Sn2CuAs3(103) surface in I-4m2 was studied in the study of adsorption in BEEF-vdW (on RPBE's structures), where its Bayesian error estimate for the OH adsorption energy (BEEF-vdW) equals 0.11 eV.
The (111) surface of FeAl6 in Cmcm was studied in the study of adsorption in BEEF-vdW (on RPBE's structures), where its Bayesian error estimate for the OH adsorption energy (BEEF-vdW) equals 0.28 eV, its BEEF-vdW ensemble spread of the Cl* binding energy equals 0.18 eV and its Bayesian error estimate (BEEF-vdW) for the difference in chlorine and OH adsorption energies equals 0.12 eV.
Ag2Pt(101) surface in Immm (slab: large) was studied in the study of adsorption in BEEF-vdW (on RPBE's structures), where its Bayesian error estimate for the OH adsorption energy (BEEF-vdW) equals 0.15 eV, its Bayesian error estimate for the OOH adsorption energy (BEEF-vdW) equals 0.29 eV and its BEEF-vdW ensemble uncertainty in the adsorption energy difference between OH and OOH equals 0.19 eV.
Within the study of adsorption in BEEF-vdW (on RPBE's structures), AlTi2B2(010) surface in Cmmm is found to have a Bayesian error estimate for the OH adsorption energy (BEEF-vdW) of 0.22 eV, a BEEF-vdW ensemble spread of the Cl* binding energy of 0.16 eV and a Bayesian error estimate (BEEF-vdW) for the difference in chlorine and OH adsorption energies of 0.10 eV.
Within the study of adsorption in BEEF-vdW (on RPBE's structures), InCd6O8(100) surface in Fm-3m (slab: large) is found to have a Bayesian error estimate for the OH adsorption energy (BEEF-vdW) of 0.17 eV, a Bayesian error estimate for the OOH adsorption energy (BEEF-vdW) of 0.24 eV and a BEEF-vdW ensemble uncertainty in the adsorption energy difference between OH and OOH of 0.18 eV.